DFT results

We ran DFT (LDA) on TiKRbCl6 (F-43m) (remark: doubtful: the cell and its end members may not have kept one structure) and found that its mixing enthalpy with respect to Fm-3m K2TiCl6 and Fm-3m Rb2TiCl6 is 1.115 meV atom⁻¹.